Within SevenNet-0 (machine-learned potential), Ir3Hf2Y2 [R-3m, no. 166] (remark: doubtful: it relaxed to a cell whose proportions differ from the given one's by over 8%) is found to have a mean atomic volume of 22.1 Å³/atom.
Within OFR2, Zn4Co3Fe [P4/mmm, no. 123] (under biaxial strain of +3% in the (001) plane) is found to have a DOS within ~0.2 eV of EF of 0.591 states/eV per atom, a spin polarisation of the electronic states near the Fermi level of -40.44 % and a largest local magnetic moment (spin contribution) of 2.476 μ_B.
Within r2SCAN+rVV10, C14H24N2NiO15P4 [C2/c, no. 15] (biaxially strained by +2% in the (001) plane, cell otherwise fixed) is found to have a magnetic moment per atom of 0.03 Bohr magnetons per atom.
Within TM, TiNi5 [P63/mmc] is found to have a DOS within ~0.4 eV of EF of 1.261 states/eV per atom.
Al2In3P3Sb2 [Imm2, no. 44] was studied in PET-OMat-S (machine-learned potential), where its shear modulus (VRH average) equals 27.74 GPa, its Hill-averaged Young's modulus equals 71.07 GPa, its isotropic Poisson ratio (VRH) equals 0.281, its theoretical Vickers hardness (Hv, empirical model) equals 4.189 GPa, its polycrystalline longitudinal sound velocity equals 4.542 km s⁻¹ and its polycrystalline shear wave velocity equals 2.507 km s⁻¹.
Within SCAN0, MgHg5SeTe5 [P3m1] is found to have a calculated Eg of 0.76 eV.
Within MACE-MPA-0 (machine-learned potential), Hg4SSeTe2 [I-4, no. 82] is found to have a stiffness matrix element C44 of 19.37 GPa, an isotropic Poisson ratio (VRH) of 0.341, a polycrystalline longitudinal sound velocity of 2.725 km s⁻¹, a polycrystalline shear wave velocity of 1.339 km s⁻¹ and a θD from elastic constants of 139.6 K.
Within DFT-PBEsol, Bi2Ge2O7 [Fd-3m, no. 227] is found to have a me* of 0.57 m0.